When the reaction [C2H3O2]* + Ru(EtCp)2 → EtCp* + [C2H3O2]Ru(EtCp) (Ru(EtCp)2 = bis(ethylcyclopentadienyl)ruthenium) at a full inhibitor layer of acetic acid (bound by AcOH + OH* → C2H3O2* + H2O; 3.4 per nm²) on a-SiO2 with a surface OH coverage of 4.1 per nm² (supercell area 1.45 nm², p_gas = 10 Pa) is calculated with transition-state theory on r²SCAN+rVV10 (remark: not checked against measurements; from a constrained structure, not a true saddle; one patch of a glass that a learned potential made; the slab has a lower form; with estimated vibrations), the base-10 logarithm of the per-site net rate in s⁻¹ at 150 °C, assuming no competing reactions is -32.7, the base-10 logarithm of the per-site net rate in s⁻¹ at 250 °C, assuming no competing reactions is -26.9 and the base-10 logarithm of the per-site net rate in s⁻¹ at 350 °C, assuming no competing reactions is -23.1.

When the reaction [Cl]* + Ru(EtCp)2 → EtCp* + [Cl]Ru(EtCp) (Ru(EtCp)2 = bis(ethylcyclopentadienyl)ruthenium) at a full inhibitor layer of dichlorodimethylsilane (bound by SiMe2Cl2 → SiC2H6Cl* + Cl*; 1.7 per nm²), less one molecule per cell, on bare TiN(100) (1.78 nm² cell, gas at 10 Pa) is calculated with transition-state theory on optB88-vdW//r²SCAN+rVV10 (remark: not checked against measurements; with estimated vibrations), the base-10 logarithm of the per-site net rate in s⁻¹ at 150 °C, assuming no competing reactions is -28.6, the base-10 logarithm of the per-site net rate in s⁻¹ at 250 °C, assuming no competing reactions is -20.7 and the base-10 logarithm of the per-site net rate in s⁻¹ at 350 °C, assuming no competing reactions is -16.9.

We ran transition-state theory on ωB97M-V//r²SCAN+rVV10 on the reaction O-[C3H9Si]* + Ru(EtCp)2 → O-Ru(EtCp)* + [C3H9Si]EtCp (Ru(EtCp)2 = bis(ethylcyclopentadienyl)ruthenium) at a full inhibitor layer of (dimethylamino)trimethylsilane (bound by SiMe3(NMe2) + H* → SiC3H9* + C2H7N; 3.9 per nm²) on amorphous Ta2O5 with 4.7 OH per nm² (1.27 nm² cell, gas at 10 Pa) (remark: not checked against measurements; crowded by its periodic images; from a constrained structure, not a true saddle; one patch of a glass that a learned potential made; the final products' energy is unknown; the slab has a lower form; with estimated vibrations) and found that its base-10 logarithm of the per-site net rate in s⁻¹ at 150 °C, assuming no competing reactions is -71.3, its base-10 logarithm of the per-site net rate in s⁻¹ at 250 °C, assuming no competing reactions is -58.1 and its base-10 logarithm of the per-site net rate in s⁻¹ at 350 °C, assuming no competing reactions is -49.2.

When the reaction O-H* + CoCp(CO)2 → O-Co(CO)2* + CpH (CoCp(CO)2 = dicarbonyl(cyclopentadienyl)cobalt) on amorphous Al2O3 with 7.2 OH per nm² (1.11 nm² cell, gas at 10 Pa) is calculated with transition-state theory on HSE06-D3(BJ)//r²SCAN+rVV10 (remark: r2SCAN+rVV10 missed its lab check on sticking probabilities; includes a surface proton's move; one patch of a glass that a learned potential made; the slab has a lower form), the base-10 logarithm of the per-site net rate in s⁻¹ at 150 °C, assuming no competing reactions is -8.8, the base-10 logarithm of the per-site net rate in s⁻¹ at 250 °C, assuming no competing reactions is -7.4, the base-10 logarithm of the per-site net rate in s⁻¹ at 350 °C, assuming no competing reactions is -6.4 and the base-10 logarithm of the per-site net rate in s⁻¹ at 450 °C, assuming no competing reactions is -5.6.

When the reaction [C5H4N]* + Ru(EtCp)2 → EtCp* + [C5H4N]Ru(EtCp)* (Ru(EtCp)2 = bis(ethylcyclopentadienyl)ruthenium) at a full inhibitor layer of pyridine (bound by pyridine → C5H4N* + ½ H2; 4.7 per nm²) on bare copper(111) (supercell area 1.48 nm², p_gas = 10 Pa) is calculated with transition-state theory on optB88-vdW//r²SCAN+rVV10 (remark: not checked against measurements; from a constrained structure, not a true saddle; the final products' energy is unknown; with estimated vibrations), the base-10 logarithm of the per-site net rate in s⁻¹ at 150 °C, assuming no competing reactions is -64.2, the base-10 logarithm of the per-site net rate in s⁻¹ at 250 °C, assuming no competing reactions is -52.0 and the base-10 logarithm of the per-site net rate in s⁻¹ at 350 °C, assuming no competing reactions is -43.7.

We ran transition-state theory on optB88-vdW//r²SCAN+rVV10 on the reaction GaMe3 → GaMe2* + Me* (GaMe3 = trimethylgallium) at a full inhibitor layer of aniline (bound by aniline → C6H6N* + ½ H2; 2.6 per nm²) on bare molybdenum(110) (supercell area 1.54 nm², p_gas = 10 Pa) (remark: not checked against measurements; an unconfirmed saddle; its electronic state is in doubt; the inhibitors move aside, over an unknown barrier; the product can fall back, so it assumes a further step that takes 1 s; with estimated vibrations) and found that its base-10 logarithm of the per-site net rate in s⁻¹ at 150 °C, assuming no competing reactions is -17.6, its base-10 logarithm of the per-site net rate in s⁻¹ at 250 °C, assuming no competing reactions is -17.0 and its base-10 logarithm of the per-site net rate in s⁻¹ at 350 °C, assuming no competing reactions is -16.5.

When the reaction [C5H4N]* + Mo(NtBu)2(NMe2)2 → NMe2* + [C5H4N]Mo(NtBu)2(NMe2)* (Mo(NtBu)2(NMe2)2 = bis(tert-butylimido)bis(dimethylamido)molybdenum) at a full inhibitor layer of pyridine (bound by pyridine → C5H4N* + ½ H2; 4.7 per nm²) on bare tungsten(110) (supercell area 1.48 nm², p_gas = 10 Pa) is calculated with transition-state theory on r²SCAN+rVV10 (remark: not checked against measurements; from a constrained structure, not a true saddle; the final products' energy is unknown; with estimated vibrations), the base-10 logarithm of the per-site net rate in s⁻¹ at 150 °C, assuming no competing reactions is -58.5, the base-10 logarithm of the per-site net rate in s⁻¹ at 250 °C, assuming no competing reactions is -48.6 and the base-10 logarithm of the per-site net rate in s⁻¹ at 350 °C, assuming no competing reactions is -41.9.

When the reaction N-H* + HfCl4 → N-HfCl3* + HCl at a full inhibitor layer of dichlorodimethylsilane (bound by SiMe2Cl2 + H* → SiC2H6Cl* + HCl; 2.6 per nm²) on amorphous Si3N4, surface groups: 4.3 NH2/nm² + 4.3 NH/nm² (supercell area 1.16 nm², p_gas = 10 Pa) is calculated with transition-state theory on r²SCAN+rVV10 (remark: not checked against measurements; its edge-sharing tetrahedra may be unusually reactive; one patch of a glass that a learned potential made; the slab has a lower form; with estimated vibrations), the base-10 logarithm of the per-site net rate in s⁻¹ at 150 °C, assuming no competing reactions is -10.2, the base-10 logarithm of the per-site net rate in s⁻¹ at 250 °C, assuming no competing reactions is -8.7 and the base-10 logarithm of the per-site net rate in s⁻¹ at 350 °C, assuming no competing reactions is -7.7.

We ran transition-state theory on optB88-vdW//r²SCAN+rVV10 on the reaction Ru(tmm)(CO)3 → C7H5O3Ru* + H* (by C-H scission; Ru(tmm)(CO)3 = tricarbonyl(trimethylenemethane)ruthenium) at a full inhibitor layer of acetylacetone (enol) (bound by Hacac → C5H7O2* + ½ H2; 2.4 per nm²) on bare platinum(111) (supercell area 1.67 nm², p_gas = 10 Pa) (remark: not checked against measurements; assumes that the H is carried off; with estimated vibrations) and found that its base-10 logarithm of the per-site net rate in s⁻¹ at 150 °C, assuming no competing reactions is -27.4, its base-10 logarithm of the per-site net rate in s⁻¹ at 250 °C, assuming no competing reactions is -22.6 and its base-10 logarithm of the per-site net rate in s⁻¹ at 350 °C, assuming no competing reactions is -19.2.

When the reaction TiCl4 → TiCl4* (between the inhibitors) at a full inhibitor layer of bis(dimethylamino)dimethylsilane (bound by SiMe2(NMe2)2 → SiC6H17N2* + ½ H2; 1.9 per nm²) on bare Ru(0001) (1.57 nm² cell, gas at 10 Pa) is calculated with transition-state theory on optB88-vdW//r²SCAN+rVV10 (remark: not checked against measurements; from a constrained structure, not a true saddle; other bonds change too; the adsorbed precursor is ionized, so this holds only at about one per cell; the inhibitors move aside, over an unknown barrier; the top may be a constrained point on the way into the layer; with estimated vibrations), the base-10 logarithm of the per-site net rate in s⁻¹ at 150 °C, assuming no competing reactions is 4.3, the base-10 logarithm of the per-site net rate in s⁻¹ at 250 °C, assuming no competing reactions is 4.2 and the base-10 logarithm of the per-site net rate in s⁻¹ at 350 °C, assuming no competing reactions is 3.1.

We ran transition-state theory on rev-vdW-DF2//r²SCAN+rVV10 on the reaction O-[C3H9Si]* + MoO2Cl2 → O-MoOCl2(O[C3H9Si])* at a full inhibitor layer of (dimethylamino)trimethylsilane (bound by SiMe3(NMe2) + H* → SiC3H9* + C2H7N; 3.4 per nm²), less one molecule per cell, on a-TiO2 with a surface OH coverage of 4.1 per nm² (supercell area 1.46 nm², p_gas = 10 Pa) (remark: not checked against measurements; one patch of a glass that a learned potential made; the product can fall back, so it assumes a further step that takes 1 s; with estimated vibrations) and found that its base-10 logarithm of the per-site net rate in s⁻¹ at 250 °C, assuming no competing reactions is -10.3, its base-10 logarithm of the per-site net rate in s⁻¹ at 400 °C, assuming no competing reactions is -10.1 and its base-10 logarithm of the per-site net rate in s⁻¹ at 550 °C, assuming no competing reactions is -10.9.

When the reaction RuO3(OH)* + H2 → RuHO2(OH)2* on amorphous HfO2 with 6.7 OH per nm², carrying the product of O-H* + RuO4 → O-RuO3(OH)* (1.19 nm² cell, gas at 10 Pa) is calculated with transition-state theory on optB88-vdW//r²SCAN+rVV10 (remark: not checked against measurements; its electronic state is in doubt; one patch of a glass that a learned potential made; other bonds change too; the product can fall back, so it assumes a further step that takes 1 s; with estimated vibrations), the base-10 logarithm of the per-site net rate in s⁻¹ at 150 °C, assuming no competing reactions is -19.0, the base-10 logarithm of the per-site net rate in s⁻¹ at 250 °C, assuming no competing reactions is -14.8, the base-10 logarithm of the per-site net rate in s⁻¹ at 350 °C, assuming no competing reactions is -12.0 and the base-10 logarithm of the per-site net rate in s⁻¹ at 450 °C, assuming no competing reactions is -10.7.

We ran transition-state theory on rev-vdW-DF2//r²SCAN+rVV10 on the reaction O-H* + Ru(PhEt)(Et-chd) → O-Ru(Et-chd)(PhEt·H)* (Ru(PhEt)(Et-chd) = (1-ethyl-1,4-cyclohexadiene)(ethylbenzene)ruthenium) on Cu2O(100) with 5.6 bridging OH/nm² (model of native copper oxide) (supercell area 1.43 nm², p_gas = 10 Pa) (remark: this method missed its lab check on sticking probabilities; a lower path may exist; crowded by its periodic images; the product can fall back, so it assumes a further step that takes 1 s; with estimated vibrations) and found that its base-10 logarithm of the per-site net rate in s⁻¹ at 150 °C, assuming no competing reactions is -17.9, its base-10 logarithm of the per-site net rate in s⁻¹ at 250 °C, assuming no competing reactions is -17.5, its base-10 logarithm of the per-site net rate in s⁻¹ at 350 °C, assuming no competing reactions is -17.2 and its base-10 logarithm of the per-site net rate in s⁻¹ at 450 °C, assuming no competing reactions is -17.0.

When the reaction [C2H5O]* + Hf(NMe2)4 → NMe2* + [C2H5O]Hf(NMe2)3 (Hf(NMe2)4 = tetrakis(dimethylamido)hafnium) at a full inhibitor layer of ethanol (bound by EtOH → C2H5O* + ½ H2; 5.4 per nm²) on bare cobalt(0001) (supercell area 1.47 nm², p_gas = 10 Pa) is calculated with transition-state theory on r²SCAN+rVV10 (remark: not checked against measurements; an unconfirmed saddle; the separated products may be too high; with estimated vibrations), the base-10 logarithm of the per-site net rate in s⁻¹ at 150 °C, assuming no competing reactions is -22.6, the base-10 logarithm of the per-site net rate in s⁻¹ at 250 °C, assuming no competing reactions is -19.3 and the base-10 logarithm of the per-site net rate in s⁻¹ at 350 °C, assuming no competing reactions is -17.0.

We ran transition-state theory on rev-vdW-DF2//r²SCAN+rVV10 on the reaction [C5H4N]* + HfCl4 → Cl* + [C5H4N]HfCl3* at a full inhibitor layer of pyridine (bound by pyridine → C5H4N* + H*; 3.8 per nm²), less one molecule per cell, on bare C54-TiSi2(001) (1.57 nm² cell, gas at 10 Pa) (remark: not checked against measurements; from a constrained structure, not a true saddle; the product can fall back, so it assumes a further step that takes 1 s; the slab has a lower form; the top may be a constrained point on the way into the layer; with estimated vibrations) and found that its base-10 logarithm of the per-site net rate in s⁻¹ at 150 °C, assuming no competing reactions is -15.4, its base-10 logarithm of the per-site net rate in s⁻¹ at 250 °C, assuming no competing reactions is -15.1 and its base-10 logarithm of the per-site net rate in s⁻¹ at 350 °C, assuming no competing reactions is -14.9.

When the reaction MoCl5 → MoCl4* + Cl* on bare rhodium(111) (supercell area 0.99 nm², p_gas = 10 Pa) is calculated with transition-state theory on r²SCAN+rVV10 (remark: this method missed its lab check on sticking probabilities; r2SCAN+rVV10's magnetism here may be an artefact; the product can fall back, so it assumes a further step that takes 1 s), the base-10 logarithm of the per-site net rate in s⁻¹ at 150 °C, assuming no competing reactions is 3.8, the base-10 logarithm of the per-site net rate in s⁻¹ at 250 °C, assuming no competing reactions is 3.2, the base-10 logarithm of the per-site net rate in s⁻¹ at 350 °C, assuming no competing reactions is 2.8 and the base-10 logarithm of the per-site net rate in s⁻¹ at 450 °C, assuming no competing reactions is 2.4.

We ran transition-state theory on HSE06-D3(BJ)//r²SCAN+rVV10 on the reaction O-H* + Hf(OiPr)4 → O-Hf(OiPr)3* + iPrOH (Hf(OiPr)4 = tetraisopropoxohafnium) on amorphous MoO3 with 4.1 OH per nm² (a model of molybdenum's native oxide) (1.46 nm² cell, gas at 10 Pa) (remark: r2SCAN+rVV10 missed its lab check on sticking probabilities; an upper limit; includes a rearrangement of the surface; no saddle was found; one patch of a glass that a learned potential made; with estimated vibrations) and found that its base-10 logarithm of the per-site net rate in s⁻¹ at 150 °C, assuming no competing reactions is 4.1, its base-10 logarithm of the per-site net rate in s⁻¹ at 250 °C, assuming no competing reactions is 4.1, its base-10 logarithm of the per-site net rate in s⁻¹ at 350 °C, assuming no competing reactions is 4.0 and its base-10 logarithm of the per-site net rate in s⁻¹ at 450 °C, assuming no competing reactions is 3.7.

We ran transition-state theory on HSE06-D3(BJ)//r²SCAN+rVV10 on the reaction [C4H12NSi]H* + HfCl4 → [C4H12NSi]HfCl3* + HCl at a full inhibitor layer of bis(dimethylamino)dimethylsilane (bound by SiMe2(NMe2)2 + 2 H* → SiC4H13N* + C2H7N; 2.0 per nm²) on amorphous WO3 with 4.1 × 10¹⁴ OH/cm² (model of W native oxide) (supercell area 1.46 nm², p_gas = 10 Pa) (remark: not checked against measurements; a product has no bond to the surface, and might desorb; from a constrained structure, not a true saddle; one patch of a glass that a learned potential made; other bonds change too; the products lie above the transition state; the reference layer relaxed to a lower form; with estimated vibrations) and found that its base-10 logarithm of the per-site net rate in s⁻¹ at 150 °C, assuming no competing reactions is -4.2, its base-10 logarithm of the per-site net rate in s⁻¹ at 250 °C, assuming no competing reactions is -0.8 and its base-10 logarithm of the per-site net rate in s⁻¹ at 350 °C, assuming no competing reactions is -0.2.

We ran transition-state theory on optB88-vdW//r²SCAN+rVV10 on the reaction O-H* + HfCl4 → O-HfCl3* + HCl at a full inhibitor layer of (dimethylamino)trimethylsilane (bound by SiMe3(NMe2) + H* → SiC3H9* + C2H7N; 3.0 per nm²) on hydroxylated m-ZrO2(-111), bridging OH coverage 4.5 nm⁻² (supercell area 1.33 nm², p_gas = 10 Pa) (remark: not checked against measurements; a higher saddle may lie on the way; from a constrained structure, not a true saddle; the separated products may be too high; the true top may be higher; with estimated vibrations) and found that its base-10 logarithm of the per-site net rate in s⁻¹ at 150 °C, assuming no competing reactions is -19.6, its base-10 logarithm of the per-site net rate in s⁻¹ at 250 °C, assuming no competing reactions is -15.4 and its base-10 logarithm of the per-site net rate in s⁻¹ at 350 °C, assuming no competing reactions is -12.5.

We ran transition-state theory on HSE06-D3(BJ)//r²SCAN+rVV10 on the reaction O-[C3H9Si]* + MoO2Cl2 → O-MoOCl2(O[C3H9Si])* at a full inhibitor layer of (dimethylamino)trimethylsilane (bound by SiMe3(NMe2) + H* → SiC3H9* + C2H7N; 2.5 per nm²), less one molecule per cell, on amorphous Si2N2O substrate exposing 1.7 NH2, 3.4 OH and 3.4 NH sites per square nanometer (supercell area 1.18 nm², p_gas = 10 Pa) (remark: not checked against measurements; an unconfirmed saddle; its edge-sharing tetrahedra may be unusually reactive; one patch of a glass that a learned potential made; the product can fall back, so it assumes a further step that takes 1 s; the slab has a lower form; with estimated vibrations) and found that its base-10 logarithm of the per-site net rate in s⁻¹ at 250 °C, assuming no competing reactions is -12.4, its base-10 logarithm of the per-site net rate in s⁻¹ at 400 °C, assuming no competing reactions is -11.8 and its base-10 logarithm of the per-site net rate in s⁻¹ at 550 °C, assuming no competing reactions is -12.3.

We ran transition-state theory on HSE06-D3(BJ)//r²SCAN+rVV10 on the reaction [C4H9O3P]H* + HfCl4 → [C4H9O3P]HfCl3* + HCl at a full inhibitor layer of butylphosphonic acid (bound by BuPO3H2 + H* → PC4H10O3* + H2; 5.1 per nm²), less one molecule per cell, on 2×1-reconstructed Si(100) with both atoms of each dimer terminated by one H apiece (supercell area 1.18 nm², p_gas = 10 Pa) (remark: not checked against measurements; from a constrained structure, not a true saddle; the products lie above the transition state; with estimated vibrations) and found that its base-10 logarithm of the per-site net rate in s⁻¹ at 150 °C, assuming no competing reactions is -2.3, its base-10 logarithm of the per-site net rate in s⁻¹ at 250 °C, assuming no competing reactions is -1.9 and its base-10 logarithm of the per-site net rate in s⁻¹ at 350 °C, assuming no competing reactions is -1.7.